With PBEsol, we obtain for Ti2Pb3C3Sn2 (R3m) (remark: doubtful: it includes the strain energy of another functional's geometry) a formation energy of 1.07 eV per atom. With SCAN, we obtain for ordered LiTa0.5Nb0.5Se3 (R3) a computed energy gap of 0.54 eV. With r²SCAN+rVV10, we obtain for InB3N2As2 (P3m1) (using the GaB3N2As2 cell parameters) an average nearest-neighbor distance ⟨d_NN⟩ of 1.949 Å and a mean bond length between the In site and its 3 nearest neighbours of 2.053 Å. With r2SCAN, we obtain for antiperovskite GaFe3N a net spin moment of 1.24 μ_B/atom. Calculations on SnNi2Mo (Fm-3m) (biaxially strained by +1.5% in the (001) plane) with PBE yield a net spin moment of 0.30 μ_B/atom. With HSE06@PBE, we obtain for NbAlO4 (P21/c) a computed energy gap of 3.56 eV. With PBE+D3(BJ), we obtain for P2S3 (Pnma) (using the P2Se3 cell parameters) an average nearest-neighbor distance ⟨d_NN⟩ of 2.164 Å and a S-site bond distance averaged over the first neighbor shell of 2.357 Å. With r²SCAN+D3(BJ), we obtain for SiH (P-3m1) (biaxially strained by -3% in the (0001) plane) (remark: doubtful) a direction-averaged hole mass m_h (harmonic mean) of 0.292 m_e. Calculations on PbSnCs2Br3Cl3 (Pmmm) with HSE06@PBE yield a computed energy gap of 1.35 eV. Calculations on TaAlBa2O6 (P4/mmm) with SevenNet-l3i5 (machine-learned potential) (remark: without LO-TO splitting) yield an ω_max(Γ) of 669 cm⁻¹. With PBE, we obtain for a nanosheet of ordered TiSnTe0.5S1.5Se2 (remark: doubtful) a vacuum work function of 5.76 eV. Calculations on 1T-TiTe2 (biaxially strained by -1.6% in the (0001) plane) with rev-vdW-DF2 yield a near-Fermi-level density of states (DOS, window half-width ≈ 0.2 eV) of 0.503 states/eV per atom, a mean magnitude of the group velocity on the Fermi surface of 4.421 10⁵ m/s, a total energy per atom referenced to zero strain of 4.207 meV/atom and an average in-plane normal stress (+ tensile, − compressive) of -1.589 GPa. Calculations on Ni8PtCo3 (C2/m) with MACE-MPA-0 (machine-learned potential) yield a bulk modulus K of 221 GPa. With PBE, we obtain for Y4PTe3 (Pm-3m) a volumetric mass density of 5.767 g/cc, an average nearest-neighbor distance ⟨d_NN⟩ of 3.025 Å, a lattice parameter a of 6.051 Å and a mean bond length between the Te site and its 6 nearest neighbours of 3.025 Å. Calculations on AlBiSc2O6 (P-6m2) with PBE0 yield a computed energy gap of 3.52 eV. Calculations on ordered Hf0.5Zr0.5O2 (P-4m2) (biaxially strained by +1% in the (001) plane) with HSE06@PBE yield a computed min. direct gap of 6.218 eV. Calculations on a nanosheet of Sn3CuO4 (uniaxial strain ε_yy = +6%, y in-plane and ⊥ shortest lattice vector) with HSE03 yield a net spin moment of 0.12 μ_B/atom. With PW91, we obtain for MnPd2Sb (P4/mmm) (spins alternating (100) planes) (remark: doubtful: it includes the strain energy of another functional's geometry) an energy referenced to the solution from a ferromagnetic initial guess of -48.18 meV per Mn atom. Calculations on 3C-SiC (F-43m) (-3% biaxial strain in the (111) plane) with PBE0@PBE yield a computed min. direct gap of 6.197 eV. Experiment gives unstrained SiC (3C, F-43m) a smallest direct gap of 6.0 eV (298 K). With MACE-MPA-0 (machine-learned potential), we obtain for Ba2ZrSnO6 (P4/mmm) (+1.2% biaxial strain in the (001) plane) a volume per atom of 15.3 Å3/atom. With PBEsol, we obtain for FeMnTi2 (P4/mmm) a net spin moment of 0.13 μ_B/atom. With GW (G₀W₀@PBE), we obtain for YF3 (Fm-3m) a computed energy gap of 8.92 eV. Calculations on Co5IrZrGe6 (Cmm2) with PBEsol yield a volumetric mass density of 9.787 g/cc, an average nearest-neighbor distance ⟨d_NN⟩ of 2.425 Å, a lattice parameter a of 5.016 Å, a lattice constant b of 8.886 Å, a cell length c of 7.719 Å and a mean bond length between the Ir site and its 10 nearest neighbours of 2.545 Å. With GW (G₀W₀@PBE), we obtain for YSc2InN4 (P2/m) a computed energy gap of 1.53 eV. Calculations on CuAu-ordered In0.5Ga0.5Sb (P-4m2) with r2SCAN yield a bulk modulus K of 47 GPa. Calculations on MgZn2S3 (P3m1) with r2SCAN yield a computed min. direct gap of 2.920 eV. Calculations on Ti2CN (P4/mmm) (biaxially strained by +2% in the (001) plane) with GFN1-xTB (tight binding) yield a total energy per atom referenced to zero strain of 10.67 meV/atom and an average in-plane normal stress (+ tensile, − compressive) of 8.395 GPa. Calculations on CsCl-type AuCs (Pm-3m) (+2% [110] uniaxial strain) with B3LYP yield a computed min. direct gap of 2.635 eV. Calculations on In3P2Sb (P3m1) with LDA yield a formation energy of -0.13 eV per atom. With PBEsol, we obtain for rhombohedral TiBaO3 a lattice parameter a of 5.649 Å, a cell length c of 6.945 Å, a volumetric mass density of 6.052 g/cc, an average nearest-neighbor distance ⟨d_NN⟩ of 2.058 Å and a closest interatomic contact involving titanium of 1.881 Å. When it is measured, a = 5.656, c = 6.951 Å (rhombohedral, hexagonal axes). When TiBaO3 (P4mm) is measured, the density is 6.017 g/cm³. With mBJ, we obtain for rutile-type VF2 (biaxially strained by -0.5% in the (001) plane) a computed energy gap of 3.72 eV. With PET-OMat-S (machine-learned potential), we obtain for ordered Hg0.4Zn0.6Se0.2Te0.8 (Imm2) (biaxially strained by +3% in the (001) plane) a total energy per atom referenced to zero strain of 8.076 meV/atom and an average in-plane normal stress (+ tensile, − compressive) of 1.352 GPa.